First-principles data

| formula | space group | case | method | remark | result |
|---|---|---|---|---|---|
| ZrAsS | C2/m | neutral interstitial N atom, 30-atom supercell, elemental reference states | LDA | doubtful: it includes the strain energy of another functional's geometry | ΔEf 0.1 eV |
| ordered Cd₀.₂Hg₀.₄Zn₀.₄Se(112̄0) surface | R3m | 6.3 Å thin film | HISS | - | ionisation energy 6.3 eV |
| TiPtS₃Te | P3m1 | substitutional As on the S site (site 3 of 3), x_As = 16.7% | HSE06+D3(BJ) | - | density of states within about 0.4 eV of the Fermi energy 0.270 states/eV per atom |
| Na2ZnO2 | P21/c | neutral Na vacancy (site 1 of 2), 40-atom cell | r²SCAN+rVV10 | - | net spin magnetisation per cell 0.926 μB; max. atomic spin moment ms 0.162 μB |
| Sr₂Mg₃GaSn₄ | P4̄m2 | neutral Sn vacancy defect (site 3 of 3), 30-atom supercell, elemental reference states | HSE06 | doubtful: it includes the strain energy of another functional's geometry | ΔEf 1.4 eV |
| LaIrH6 | R-3m | Ce substituting for La, 1 in 4 | HSE06 | - | calculated gap between the highest occupied and lowest unoccupied levels 3.297 eV |
| Hf₂ZrSnSe₈ | P3m1 | substitutional In on the Sn site, substitution level 1/4 | HSE06+D3(BJ) | - | calculated largest gap near EF 0.878 eV; calculated gap between the highest occupied and lowest unoccupied levels 0.000 eV; max. atomic spin moment ms 0.120 μB |
| ScBiO₃(100) surface | P2₁/c | 13.0 Å thin film | HSE06 | - | calculated minimum direct band gap 4.154 eV |